Simulation summary

formula & space group & functional & bulk modulus [GPa] \\
\hline
Mg2RhPt & Fm-3m & DFT-r2SCAN & 135 \\
Fe5AlB2 & I4/mcm, no. 140 & DFT-r2SCAN & 172 \\
B34O9S28 & P3, no. 143 & r2SCAN+rVV10 & 56 \\
C15 CeOs2 & - & DFT-r2SCAN & 221 \\
Sc3WO6 & R3, no. 146 & r2SCAN+U & 183 \\
Ta5PtC4 & P63/mmc & DFT-PBEsol & 309 \\
LiMoO2 & I4_1/amd, no. 141 & r2SCAN+U & 136 \\
Ba5Ti8ReO23 & P1 & r2SCAN+U & 136 \\
Mo2Ni3Si & P6_3/mmc, no. 194 & DFT-r2SCAN & 263 \\
Li4Cu9AlAs2Cl2 & P4mm & DFT-r2SCAN & 65 \\
CoFe3In3SnO12 & Cmc2_1, no. 36 & r2SCAN+U & 176 \\
MgV2(BO3)2 & Pnnm & r2SCAN+U & 145 \\
CuZnSn & F-43m, no. 216 & DFT-r2SCAN & 86 \\
MgCrF7 & Imma, no. 74 & r2SCAN+U & 21 \\
CdTlAs & R-3m, no. 166 & DFT-r2SCAN & 25 \\
V9In2Bi & P-3c1 & DFT-r2SCAN & 106 \\